First-principles data

## 4H-SiC, Mg–C defect pair (Mg_Si–C_i), k configuration on the Si sublattice, M(q = 0) = 0 μ_B, M(q = -1) = 1 μ_B
r²SCAN results
remark: such energies were too low in their lab check
vertical luminescence energy for conduction-band electron capture, initial defect charge 0: 0.44 eV
vertical optical ionization energy, electron to the conduction band, initial charge state -1: 1.78 eV
vertical emission energy for radiative capture of a hole by the defect in charge state -1: 0.83 eV
vertical photoionization energy for hole emission from charge state 0: 2.17 eV

## baddeleyite-type HfO2, F–Ti defect pair (FO–TiHf), at the O site with 3 Hf neighbors (average distance 2.08 Å), spin moment 0 μB in the +1 charge state and 1 μB in the 0 charge state, with the 0 charge state in a metastable structure
HSE results
remark: such energies were too low in their lab check
vertical luminescence energy for conduction-band electron capture, initial defect charge +1: 1.25 eV
vertical optical ionization energy, electron to the conduction band, initial charge state 0: 3.44 eV